compound & symmetry & system & functional & remark & result \\
\hline
Fe₃PtNi₄ & R-3m, No. 166 & neutral V_{Pt} center, vs. pure elements, 32 atoms/cell & DFT (r2SCAN) & - & formation energy 2.48 eV \\
NbMo2 & P-3m1 & (10-10) surface, 11.6 Å film & DFT (LDA) & doubtful: it includes the strain energy of another functional's geometry & surface energy 3.38 J/m² \\
HfRhAs & Pnma & Ga substituting for As, 1 in 8 & DFT (r2SCAN) & - & density of states within about 0.4 eV of the Fermi level 0.395 states/eV per atom \\
La₈Co₃Pd & R-3m, No. 166 & - & WC & doubtful: it includes the strain energy of another functional's geometry & energy of mixing from La2Pd and La2Co in the R-3m structure -8.337 meV/atom \\
At₂Br & - & sheet & optB88-vdW & - & electron affinity 5.32 eV \\
SrAgZn2In & Imm2 & (010) surface, 8.7 Å film & DFT (PBEsol) & - & density of states within about 0.2 eV of the Fermi level 0.562 states/eV per atom \\
ordered La₂CoSi₀.₅Ge₁.₅ & Cm, No. 8 & - & PET-OMat-S (machine-learned potential) & - & formation energy -0.67 eV per atom \\
ordered GeS₀.₁₂₅Se₀.₇₅Te₀.₁₂₅ & P1, No. 1 & neutral V_{Ge} center (site 4 of 8), vs. pure elements, 32 atoms/cell & DFT (PBEsol) & doubtful & formation energy 0.57 eV \\
MgAuZn₂ & I4/mmm, No. 139 & - & hybrid DFT (HSE06) & doubtful: it includes the strain energy of another functional's geometry & formation energy -0.26 eV per atom \\
Co₃Ni & P6₃/mmc, No. 194 & W_{Ni} center, 1-in-6 replacement & hybrid DFT (HSE06) & doubtful: it includes the strain energy of another functional's geometry & substitution energy 1.86 eV \\
(1 0 1)-oriented Hf₄CuGa surface & P4/mcc, No. 124 & t_film = 8.1 Å & DFT (PBEsol) & - & work function 3.78 eV \\
TiTaNb₂C₃ & R3m, No. 160 & - & DFT (PBEsol) & - & volume 11.9 Å³ per atom \\